DFT results

With a dielectric-dependent hybrid + SOC, we obtain for the junction between LaAlxSc1−xO3 (x = 0.5) and KNbxSb1−xO3 (x = 0.75) (substrate: LaAl0.5Sc0.5O3(001)) a valence band offset Ev(LaAl0.5Sc0.5O3) − Ev(KNb0.75Sb0.25O3) of 0.279 eV, a theoretical bandgap of LaAl0.5Sc0.5O3 of 6.399 eV and a theoretical bandgap of KNb0.75Sb0.25O3 of 3.327 eV.

Calculations on a crystalline Zr gate electrode on a-Al2O3, with 2 O/nm² at the interface with DFT-r2SCAN (remark: a learned potential made the glass) yield a work function of the metal surface exposed by separating the interface of 3.736 eV and an ideal work of separation with unrelaxed surfaces of 3.324 J/m^2.

Calculations on Cu3Au(111) on a ZrO2(101) (tetragonal zirconia type) substrate with r2SCAN+rVV10 yield a vertical distance across the interface of 2.06 angstrom.

Calculations on the TiAl2/β-Ga2O3(001) contact with r2SCAN with HSE06 band edges (remark: this method failed its lab check) yield an n-SBH of -0.02 eV and a p-SBH of 4.20 eV.

With r2SCAN+rVV10 with HSE06 band edges, we obtain for the rhombohedral RbErS2(0001)/tetragonal SrMoO4(112) heterointerface (remark: 4f levels left out) a valence band offset Ev(RbErS2) − Ev(SrMoO4) of 4.44 eV and a conduction band offset Ec(RbErS2) − Ec(SrMoO4) of 2.43 eV.

With r2SCAN+rVV10, we obtain for F-43m ZnSe(110) on Fd-3m La2Zr2O7(110) a work of separation W_sep of 0.71 J/m^2, a shortest interatomic distance across the interface of 1.96 angstrom and an interface dipole barrier of 1.59 eV.

Calculations on CdSe0.9375Te0.0625/GaSb on GaSb(110) with HSE06 + SOC yield a valence band offset Ev(CdSe0.9375Te0.0625) − Ev(GaSb) of -1.360 eV, a theoretical bandgap of CdSe0.9375Te0.0625 of 1.303 eV and a theoretical bandgap of GaSb of 0.593 eV.

With r2SCAN+rVV10, we obtain for the bcc Ta(111)/rhombohedral BaNiF6(11-20) interface a shortest interatomic distance across the interface of 1.94 angstrom and an interface dipole barrier of -3.09 eV.

Calculations on the TaGe2/ZnS(110) contact with r2SCAN with HSE06 band edges (remark: this method failed a lab check: a barrier's change between two contacts on one III–V crystal; this method failed a lab check: a barrier's change between two nitrides or other such compounds on Si or Ge) yield an n-SBH of 1.70 eV and a p-SBH of 1.66 eV.

Calculations on the trigonal PtSe2(0001)/trigonal La2O2S(01-11) interface with r2SCAN+rVV10 (remark: this method failed a lab check: work of separation) yield a work of separation W_sep of 0.41 J/m^2.

With r2SCAN+rVV10, we obtain for the cubic LaRu2(111)/trigonal TiS2(0001) interface a shortest interatomic distance across the interface of 2.36 angstrom and an interface dipole barrier of -3.13 eV.

With r2SCAN+rVV10, we obtain for Fm-3m PbTe(111) on F-43m CdTe(111)B, fit 3 (remark: this method missed its lab check) a valence band offset Ev(PbTe) − Ev(CdTe) of 0.03 eV and a conduction band offset Ec(PbTe) − Ec(CdTe) of -0.62 eV. In experiments on the interface of PbTe with CdTe, the valence band offset is 0.135 eV (in size, (111) face, PbTe on CdTe(111)B, photoemission) and the conduction band offset is 1.145 eV (in size, (111) face, PbTe on CdTe(111)B, photoemission).

Calculations on Fm-3m NiSi2(110) on Ibam SiS2(010) with r2SCAN+rVV10 yield a shortest interatomic distance across the interface of 2.95 angstrom and an interface dipole barrier of 0.31 eV.

With DFT-r2SCAN, we obtain for the NbAu2/ZnO(000-1) contact an interfacial energy σ of -0.07 J/m^2.

Calculations on a crystalline HfTaC2 gate electrode on a-HfO2, with 7 O/nm² at the interface with r2SCAN with HSE06 band edges (remark: a learned potential made the glass; doubtful) yield a p-SBH of 4.181 eV.

Calculations on the ZrIr3/AlSb(001) contact with DFT-r2SCAN yield an interfacial energy σ of 0.80 J/m^2.

Calculations on the C15 ScNi2(100)/β-Mo2N(001) interface with r2SCAN+rVV10 yield a work of separation W_sep of 3.36 J/m^2, a shortest interatomic distance across the interface of 2.03 angstrom and a contact potential of 0.61 eV.

Calculations on the orthorhombic GeAsSe(001)/ferroelectric orthorhombic ZrO2(100) heterointerface with r2SCAN+rVV10 with HSE06 band edges yield a valence band offset Ev(GeAsSe) − Ev(ZrO2) of 1.71 eV and a conduction band offset Ec(GeAsSe) − Ec(ZrO2) of -1.51 eV.

Calculations on the chalcopyrite ZnSnSb2(110)/γ-AgI(110) heterointerface with r2SCAN+rVV10 with dielectric-dependent hybrid r2SCAN band edges (remark: not checked against measurements) yield a valence band offset Ev(ZnSnSb2) − Ev(AgI) of 1.54 eV and a conduction band offset Ec(ZnSnSb2) − Ec(AgI) of -1.11 eV.

With DFT-r2SCAN, we obtain for a-Al0.5La0.5O0.91N0.39 deposited on GaN (remark: a learned potential made the glass) an insulator density of 4.838 g/cm³ and an electronic dielectric constant of the gate insulator of 4.087.

Calculations on the cubic PtSn2(111)/cubic K2SnCl6(111) interface with r2SCAN+rVV10 (remark: this method failed a lab check: work of separation) yield a work of separation W_sep of 0.23 J/m^2.

With r2SCAN+rVV10, we obtain for the orthorhombic SrZrO3(010)/fcc Rh(100) interface (remark: it rests on a soft mode; this method missed its lab check) an out-of-plane static dielectric constant of the film of 34.6.

With r2SCAN+rVV10, we obtain for the hexagonal Ta4AlC3(0001)/tetragonal TlInSe2(100) interface a shortest interatomic distance across the interface of 2.56 angstrom and an interface dipole barrier of -0.10 eV.

With DFT-r2SCAN, we obtain for the WSi2/3C-SiC(110) contact an interfacial energy σ of 2.70 J/m^2.